First-principles data

* Hf5S5Se3Te2 (Cm, #8), neutral S vacancy (site 3 of 5), 30 atoms per supercell: rVV10 density of states within about 0.4 eV of the Fermi level 0.395 states/eV per atom
* BaPdSi3 (I4mm), (100) surface, 8.7 Å film: HISS (remark: doubtful: it includes the strain energy of another functional's geometry) surface energy 0.81 J/m2
* CoCu4Al5 (C2/m), (010) surface, 8.0 Å film: DFT-r2SCAN work function 4.76 eV
* Lu2Ge2O7 (C2/m): DFT-r2SCAN formation energy -2.81 eV/atom
* LaY2ScIn4 (R-3m, #166), (11-20)-oriented surface, slab thickness = 13.1 Å: r²SCAN+SOC work function 3.49 eV
* L12 TaCo3 (Pm-3m, #221), Al dopant on a Ta site, site fraction 1/8: r²SCAN+SOC density of states within about 0.4 eV of the Fermi level 0.898 states/eV per atom
* MnFeAl2 (Cmcm, #63), neutral Mn vacancy, 32 atoms per supercell: DFT-PBEsol (remark: doubtful) net spin moment of the cell 19.45 μB
* YAuBi2 (P4/nmm), (101) surface, 8.3 Å film: mTASK density of states within about 0.2 eV of the Fermi level 0.394 states/eV per atom
* Zr2NbSi2 (P4/mbm, #127), Mn dopant on a Nb site, site fraction 1/6: DFT-r2SCAN lattice constant a 6.863 Å, lattice constant c 3.758 Å, mean distance from the doped site to its 4 nearest neighbours 2.710 Å, change in volume per atom -0.274 %
* Cu2Cr3SbSe8 (R-3m, #166), neutral antisite Cr on the Cu sublattice, pure-element reservoirs, 28-atom supercell: DFT-PBEsol formation energy 0.32 eV
* HfZr2 (Cmcm, #63), (001)-oriented surface, slab thickness = 7.6 Å: DFT-PBEsol work function 4.36 eV
* Pd3Au3Cu2 (Immm, #71): HSE12 calculated band gap 0.00 eV
* Cr3W3Os2S8 (P1, #1): DFT (LDA) density of states within about 0.4 eV of the Fermi level 0.491 states/eV per atom
* ZrO2 (P42/nmc, #137): DFT-r2SCAN density 6.031 g/cm³, mean distance from Zr to its 4 nearest neighbours 2.077 Å [experimental value: density 6.1 g/cm³ (tetragonal, theoretical density)]
* CaMg8Pd4 (C2/m), Eu substituting for Ca, 1 in 4: DFT-PBEsol density of states within about 0.4 eV of the Fermi level 0.537 states/eV per atom, spin polarisation near the Fermi level 22.18 %, net spin moment of the cell 7.353 μB, largest spin moment on one atom 6.844 μB
* Pb3O4 (P42/mbc), B substituting for O (site 1 of 2), 1 in 16: DD-r²SCANH calculated widest gap near the Fermi level 1.668 eV, calculated gap between filled and empty levels 1.668 eV, net spin moment of the cell 1 μB, largest spin moment on one atom 0.251 μB [experimental value: Pb3O4 (P42/mbc): band gap 2.1 eV (n-type)]
* quadruple perovskite CaCu3Mn4O12: mBEEF largest spin moment on one atom 2.857 μB
* MnNiSn (F-43m, #216), Co dopant on a Ni site, site fraction 1/8: DFT-HSE06 density of states within about 0.4 eV of the Fermi level 0.392 states/eV per atom, spin polarisation near the Fermi level -14.94 %, net spin moment of the cell 32.85 μB, largest spin moment on one atom 4.139 μB
* 2Ha-TaSe2, La dopant on a Ta site, site fraction 1/8: DFT-r2SCAN (remark: doubtful: it includes the strain energy of another functional's geometry) substitution energy -0.13 eV
* Ag2Al (Fmmm, #69): DFT-PBEsol (remark: doubtful) lattice constant c 9.058 Å
* MgPdAuZn5 (C2/m, #12): HSE12s+SOC (remark: doubtful: it includes the strain energy of another functional's geometry) energy of mixing from MgPd2Zn5 and MgAu2Zn5 in the Immm structure 5.373 meV/atom
* pyroxene-type BiGaO3, (001)-oriented surface, slab thickness = 5.0 Å: vdW-DF (remark: doubtful: it includes the strain energy of another functional's geometry) surface energy 0.96 J/m2
* TiSe (Pnma, #62), (110)-oriented surface, slab thickness = 6.0 Å: DFT-PBEsol surface energy 1.28 J/m2
* Fe5Ga3 (Cmmm, #65): BEEF-vdW magnetic moment 1.27 μB/atom
* Hf4SiP (P4/mcc, #124), (101)-oriented surface, slab thickness = 10.1 Å: r²SCAN+SOC work function 3.35 eV
* Ga4Se3S (P-6m2), neutral Se vacancy (site 3 of 3), 48-atom cell: HSE06+D3(BJ) calculated widest gap near the Fermi level 1.071 eV, calculated gap between filled and empty levels 1.071 eV
* CaCu4Al7Pb (P1), far pair: PET-OMAD-S (machine-learned potential) (remark: doubtful: the cells may differ in a second way, such as a distortion that only some of them made, so their differences needn't come from the stated change) interaction energy of the pair (negative for attraction) 0.052 eV
* Ba3Sn2O7 (I4/mmm, #139), Nb dopant on a Sn site, site fraction 1/4: DFT-HSE06 (remark: doubtful: it includes the strain energy of another functional's geometry) substitution energy -2.82 eV
* Pd8AgGa2 (C2/m, #12): PET-OMAD-S (machine-learned potential) volume 14.6 Å³/atom
* Sc3Pd2AlGa3 (P-6, #174): DFT-r2SCAN density of states within about 0.4 eV of the Fermi level 0.372 states/eV per atom
* Zr2TiAl3 (P63/mmc, #194), neutral Ti vacancy, 36 atoms per supercell: HSE12s (remark: doubtful: the average over energy may be far from the value at the Fermi level itself, and can even change the other way) density of states within about 0.4 eV of the Fermi level 0.593 states/eV per atom
* Ag5Al2 (I4/mmm), (110) surface, 10.8 Å film: SOGGA work function 4.44 eV